Calculated properties

- Ba4 Ir3 O12 Zn1 (space group R-3m): r2SCAN density 8.26 g/cc
- Rb7O2Br3 (space group I4/mmm): r2SCAN+rVV10 calculated band gap 0.8 eV
- Sc3CoAl3Ge2 (space group P-62m): r2SCAN elastic stiffness constant C11 209 GPa, elastic stiffness constant C12 51.5 GPa, elastic stiffness constant C13 64.2 GPa, elastic stiffness constant C33 211 GPa, elastic stiffness constant C44 107 GPa
- SrLaNiRuO6 (space group Pc): HSE06 maximum absolute site-projected moment within Ni spheres 1.70 μ_B, maximum absolute site-projected moment within Ru spheres 1.64 μ_B, maximum absolute site-projected moment within O spheres 0.15 μ_B
- L12 LuPt3 (space group Pm-3m): r2SCAN G 86.5 GPa, Young's modulus (Y) 227 GPa, Poisson's ratio σ 0.31, density 19 g/cc, modulus of hydrostatic compression 202 GPa, universal anisotropy index A^U 0.25
- Ta2CoAu (space group P4mm): r2SCAN calculated band gap 0.0 eV
- Ca1 O12 P3 Ti1 W1 (space group Cc): r2SCAN+U shifted to the HSE06 gap n(0) 1.78, clamped-ion dielectric permittivity ε(∞) 3.17, refractive index at a wavelength of 589 nm 1.90, optical anisotropy Δn in the long-wavelength limit 0.070, birefringence (λ = 589 nm) 0.113, E_onset (direct absorption, α = 1/μm) 2.07 eV
- Cl1 I1 Ra1 (space group Pnma): r2SCAN+rVV10 formation energy per atom -2.6 eV atom⁻¹